Computed values

Compound & Symmetry & Method & Lowest optical phonon at the zone centre (negative if imaginary) [cm⁻¹] \\
\hline
ordered NiGe0.5Si0.5 & Pmc2_1 & DFT (PBEsol) & 126.8 \\